Simulation summary

According to ωB97M-V//PBE0-D3(BJ), the gas-phase reaction [V(OEt)4]2 → 2 V(OEt)4 (remark: not checked against measurements; a ground state's spin is unsure) has a dissociation enthalpy at 298 K of 122.5 kJ/mol, a Gibbs energy of reaction at 298 K and 1 bar of 46 kJ/mol, a Gibbs energy of reaction at 500 K and 1 bar of -4 kJ/mol and a Gibbs energy of reaction at 700 K and 1 bar of -52 kJ/mol.

According to ωB97M-V//PBE0-D3(BJ), the gas-phase reaction Ta2I10 → 2 TaI5 (remark: not checked against measurements) has a dissociation enthalpy at 298 K of 68.0 kJ/mol.

According to ωB97M(2)//PBE0-D3(BJ), the gas-phase reaction [BCl2(OEt)]2 → 2 BCl2(OEt) (remark: not checked against measurements) has a dissociation enthalpy at 298 K of 44.8 kJ/mol.

According to r²SCAN-D4//PBE0-D3(BJ), the gas-phase reaction [Zn(NEt2)2]2 → 2 Zn(NEt2)2 (remark: not checked against measurements) has a dissociation enthalpy at 298 K of 129.6 kJ/mol.

According to CCSD(T)//PBE0-D3(BJ), the gas-phase reaction Mo2O2Cl6 → 2 MoOCl3 (remark: not checked against measurements; a ground state's spin is unsure) has a dissociation enthalpy at 298 K of 121.3 kJ/mol.

According to PBE0-D3(BJ), the gas-phase reaction Sc2Cl6 → 2 ScCl3 (remark: not checked against measurements) has a dissociation enthalpy at 298 K of 197.0 kJ/mol and a reaction entropy at 298 K and 1 bar of 172 J/(mol K).

At the ωB97M(2)//PBE0-D3(BJ) level, the gas-phase reaction [BCl2I]2 → 2 BCl2I (remark: not checked against measurements; the dimer is a loose pair) shows a dissociation enthalpy at 298 K of 10.4 kJ/mol.

According to ωB97M(2)//PBE0-D3(BJ), the gas-phase reaction [GaF]2 → 2 GaF has a dissociation enthalpy at 298 K of 85.8 kJ/mol.

According to PBE0-D3(BJ), the gas-phase reaction [Lu(OEt)3]2 → 2 Lu(OEt)3 (remark: not checked against measurements) has a dissociation enthalpy at 298 K of 294.0 kJ/mol and a reaction entropy at 298 K and 1 bar of 272 J/(mol K).

At the PBE0-D3(BJ) level, the gas-phase reaction [YBr3]2 → 2 YBr3 (remark: not checked against measurements) shows a dissociation enthalpy at 298 K of 200.4 kJ/mol and a reaction entropy at 298 K and 1 bar of 177 J/(mol K).

At the ωB97M(2)//PBE0-D3(BJ) level, the gas-phase reaction [Hf(OEt)4]2 → 2 Hf(OEt)4 (remark: not checked against measurements) shows a dissociation enthalpy at 298 K of 172.4 kJ/mol.

According to ωB97M(2)//PBE0-D3(BJ), the gas-phase reaction [CuH]2 → 2 CuH (remark: not checked against measurements) has a dissociation enthalpy at 298 K of 144.5 kJ/mol.

At the ωB97M(2)//PBE0-D3(BJ) level, the gas-phase reaction [Al(vinyl)Cl2]2 → 2 Al(vinyl)Cl2 (remark: not checked against measurements) shows a dissociation enthalpy at 298 K of 118.0 kJ/mol.

At the CCSD(T)//PBE0-D3(BJ) level, the gas-phase reaction [InCl2(NEtMe)]2 → 2 InCl2(NEtMe) (remark: not checked against measurements) shows a dissociation enthalpy at 298 K of 260.0 kJ/mol.

According to ωB97M(2)//PBE0-D3(BJ), the gas-phase reaction [AgH]2 → 2 AgH (remark: not checked against measurements) has a dissociation enthalpy at 298 K of 115.6 kJ/mol.

According to CCSD(T)//PBE0-D3(BJ), the gas-phase reaction [BHMe2]2 → 2 BHMe2 (remark: not checked against measurements) has a dissociation enthalpy at 298 K of 101.1 kJ/mol.

At the ωB97M-V//PBE0-D3(BJ) level, the gas-phase reaction [Ta(NH2)5]2 → 2 Ta(NH2)5 (remark: not checked against measurements) shows a dissociation enthalpy at 298 K of 135.4 kJ/mol, a Gibbs energy of reaction at 298 K and 1 bar of 68 kJ/mol, a Gibbs energy of reaction at 500 K and 1 bar of 21 kJ/mol and a Gibbs energy of reaction at 700 K and 1 bar of -25 kJ/mol.

At the ωB97M-V//PBE0-D3(BJ) level, the gas-phase reaction [MgH2]2 → 2 MgH2 (remark: not checked against measurements) shows a dissociation enthalpy at 298 K of 123.7 kJ/mol, a Gibbs energy of reaction at 298 K and 1 bar of 89 kJ/mol, a Gibbs energy of reaction at 500 K and 1 bar of 65 kJ/mol and a Gibbs energy of reaction at 700 K and 1 bar of 41 kJ/mol.

According to r²SCAN-D4//PBE0-D3(BJ), the gas-phase reaction [Be(NEtMe)2]2 → 2 Be(NEtMe)2 (remark: not checked against measurements) has a dissociation enthalpy at 298 K of 215.3 kJ/mol.

According to ωB97M-V//PBE0-D3(BJ), the gas-phase reaction [Ga(OH)]2 → 2 Ga(OH) (remark: not checked against measurements) has a dissociation enthalpy at 298 K of 112.2 kJ/mol, a Gibbs energy of reaction at 298 K and 1 bar of 64 kJ/mol, a Gibbs energy of reaction at 500 K and 1 bar of 30 kJ/mol and a Gibbs energy of reaction at 700 K and 1 bar of -2 kJ/mol.

At the CCSD(T)//PBE0-D3(BJ) level, the gas-phase reaction [HfF4]2 → 2 HfF4 (remark: not checked against measurements) shows a dissociation enthalpy at 298 K of 105.5 kJ/mol.

At the CCSD(T)//PBE0-D3(BJ) level, the gas-phase reaction [InMe]2 → 2 InMe shows a dissociation enthalpy at 298 K of 26.7 kJ/mol.

At the ωB97M-V//PBE0-D3(BJ) level, the gas-phase reaction [AlH2Cl]2 → 2 AlH2Cl (remark: not checked against measurements) shows a dissociation enthalpy at 298 K of 122.7 kJ/mol, a Gibbs energy of reaction at 298 K and 1 bar of 78 kJ/mol, a Gibbs energy of reaction at 500 K and 1 bar of 47 kJ/mol and a Gibbs energy of reaction at 700 K and 1 bar of 17 kJ/mol.

According to r²SCAN-D4//PBE0-D3(BJ), the gas-phase reaction [NiBr2]2 → 2 NiBr2 (remark: not checked against measurements; a ground state's spin is unsure) has a dissociation enthalpy at 298 K of 126.1 kJ/mol.

At the r²SCAN-D4//PBE0-D3(BJ) level, the gas-phase reaction [BMe2(NH2)]2 → 2 BMe2(NH2) (remark: not checked against measurements) shows a dissociation enthalpy at 298 K of 41.7 kJ/mol.

At the rev-vdW-DF2//PBE0-D3(BJ) level, the gas-phase reaction Al2I6 → 2 AlI3 (remark: not checked against measurements) shows a dissociation enthalpy at 298 K of 90.8 kJ/mol.

According to PBE0-D3(BJ), the gas-phase reaction [InCl2(OAc)]2 → 2 InCl2(OAc) (remark: not checked against measurements) has a dissociation enthalpy at 298 K of 98.7 kJ/mol and a reaction entropy at 298 K and 1 bar of 188 J/(mol K).

According to PBE0-D3(BJ), the gas-phase reaction [PbH2]2 → 2 PbH2 (remark: not checked against measurements) has a dissociation enthalpy at 298 K of 145.3 kJ/mol and a reaction entropy at 298 K and 1 bar of 149 J/(mol K).

According to ωB97M(2)//PBE0-D3(BJ), the gas-phase reaction [AlCl2(SMe)]2 → 2 AlCl2(SMe) (remark: not checked against measurements) has a dissociation enthalpy at 298 K of 202.6 kJ/mol.

According to r²SCAN-D4//PBE0-D3(BJ), the gas-phase reaction [AlH2Br]2 → 2 AlH2Br (remark: not checked against measurements) has a dissociation enthalpy at 298 K of 131.6 kJ/mol.

According to ωB97M(2)//PBE0-D3(BJ), the gas-phase reaction [GaCl2(OMe)]2 → 2 GaCl2(OMe) (remark: not checked against measurements) has a dissociation enthalpy at 298 K of 225.3 kJ/mol.

According to r²SCAN-D4//PBE0-D3(BJ), the gas-phase reaction Ti2I8 → 2 TiI4 (remark: not checked against measurements) has a dissociation enthalpy at 298 K of 11.3 kJ/mol.